Calculated properties

Substitutional Cl on the Se site in Pb5 S5 Se1 Sn1 (No. 156) (site fraction 1/4) was studied in r2SCAN (remark: doubtful), where its substitution energy equals -0.4 eV.
Pt substituting for Mn in MnAl6 (Cmcm) (1 in 6) was studied in PET-OMat-S (machine-learned potential), where its substitution energy equals -1.2 eV.
Within SCAN+rVV10, substitutional Ru on the Ir site in Co4 Ir2 Ta1 Ti1 (No. 99) (site fraction 1/8) (remark: doubtful: it includes the strain energy of another functional's geometry) is found to have a substitution energy of 0.9 eV.
Within r2SCAN+rVV10, substitutional Ni on the Rh site (site 1 of 2) in As2 Rh1 Si3 (No. 1) (site fraction 1/6) is found to have a substitution energy of 1.5 eV.
B substituting for Se (site 1 of 2) in GaSe (P-6m2) (1 in 16) was studied in HSE06+D3(BJ) (remark: doubtful: it includes the strain energy of another functional's geometry), where its substitution energy equals 4.7 eV.
Substitutional Hf on the Ti site (site 1 of 3) in Ni3 Ti4 (No. 148) (site fraction 1/16) was studied in HSE06, where its substitution energy equals 0.8 eV.
Within r2SCAN+D4, substitutional B on the Zn site (site 3 of 5) in Cd1 S3 Se3 Zn5 (No. 8) (site fraction 1/15) (remark: doubtful) is found to have a substitution energy of 3.7 eV.
Substitutional Sc on the Ta site (site 2 of 2) in ordered Ta0.8Nb0.2Ir (No. 123) (site fraction 1/16) was studied in r2SCAN+SOC (remark: doubtful: it includes the strain energy of another functional's geometry), where its substitution energy equals -0.1 eV.
Within HSE06, As substituting for Sb in Lu3Au3Sb4 (I-43d) (1 in 16) is found to have a substitution energy of 0.1 eV.
Within optB88-vdW, substitutional Rh on the Cu site (site 1 of 2) in kesterite CZGS (No. 82) (site fraction 1/10) (remark: doubtful: it includes the strain energy of another functional's geometry) is found to have a substitution energy of 1.7 eV.
Substitutional K on the Y site in M-yttrium orthotantalate (site fraction 1/8) was studied in r2SCAN, where its substitution energy equals 10.6 eV.
Substitutional Co on the Ni site in B1 La1 Ni1 Rh2 (No. 10) (site fraction 1/6) was studied in PET-OMat-S (machine-learned potential), where its substitution energy equals 0.4 eV.
Within HSE06, substitutional Cd on the Ag site in Ag2 K1 P2 Rb3 (No. 6) (site fraction 1/8) is found to have a substitution energy of 1.0 eV.
Within PET-OMat-S (machine-learned potential), Co substituting for Cr in L12 CrPd3 (Pm-3m) (1 in 8) is found to have a substitution energy of 0.7 eV.
Within r2SCAN, Li substituting for Mg in MgNi2In (P4/mmm) (1 in 8) is found to have a substitution energy of 0.4 eV.
A substitutional Zn dopant in manganese metal (No. 225) (site fraction 1/27) was studied in HSE06, where its substitution energy equals 0.4 eV.
Within SG4, substitutional S on the Sb site in As3 Ga5 P1 Sb1 (No. 8) (site fraction 1/5) (remark: doubtful: it includes the strain energy of another functional's geometry) is found to have a substitution energy of -0.5 eV.
Within PBEsol, Zr substituting for Ti in ScTiNi4Al2 (P4/mmm) (1 in 4) is found to have a substitution energy of 0.2 eV.
Li substituting for Pd in La2PdAgSb4 (P-4m2) (1 in 4) was studied in PET-OMAD-S (machine-learned potential), where its substitution energy equals -0.1 eV.
Substitutional Ag on the Cu site in Cu1 K5 Sb2 (No. 166) (site fraction 1/4) was studied in SevenNet-0 (machine-learned potential), where its substitution energy equals -0.3 eV.
P substituting for N in Ti2ZnN (P63/mmc) (1 in 8) was studied in r2SCAN, where its substitution energy equals 3.6 eV.
Within MS0, substitutional Pt on the Rh site in K1 Rh1 Te2 (No. 160) (site fraction 1/7) (remark: doubtful: it includes the strain energy of another functional's geometry) is found to have a substitution energy of 0.8 eV.
Within mBEEF, C substituting for Ge in ilmenite-type MgGeO3 (R-3) (1 in 8) (remark: doubtful: it includes the strain energy of another functional's geometry) is found to have a substitution energy of 3.4 eV.
Substitutional Au on the Cd site (next to 4 S) in Cd3 Mg2 S4 Te1 (No. 119) (site fraction 1/15) was studied in r2SCAN, where its substitution energy equals 2.8 eV.
Substitutional Al on the Mg site in Ir1 Mg1 Ru1 Ta1 (No. 216) (site fraction 1/8) was studied in r2SCAN+D3(BJ)+SOC (remark: doubtful), where its substitution energy equals -0.7 eV.
Mg substituting for Cd (next to 1 Se and 3 Te) in Cd2SeTe (P3m1) (1 in 16) was studied in BLYP (remark: doubtful: it includes the strain energy of another functional's geometry), where its substitution energy equals -1.3 eV.
Substitutional Ta on the Ti site in Te6 Ti2 Zr1 (No. 162) (site fraction 1/6) was studied in r2SCAN (remark: doubtful: it includes the strain energy of another functional's geometry), where its substitution energy equals 1.3 eV.
Substitutional P on the Te site in Al1 Cs1 Te2 (No. 15) (site fraction 1/24) was studied in HSE06, where its substitution energy equals 1.8 eV.
Within r2SCAN+D3(BJ), substitutional Bi on the Se site in tetradymite-type Sb2SeTe2 (site fraction 1/7) is found to have a substitution energy of 1.6 eV.
Within HSE06, substitutional Mo on the Ni site in 2H-barium nickel trioxide (site fraction 1/6) is found to have a substitution energy of -4.7 eV.
Within PBEsol, Y substituting for Lu in M'-LuTaO4 (P2/c) (1 in 4) is found to have a substitution energy of -0.3 eV.
Substitutional Na on the Ca site in Ca3 N1 Tl1 (No. 221) (site fraction 1/24) was studied in PET-MAD-S 1.6 (machine-learned potential), where its substitution energy equals 1.5 eV.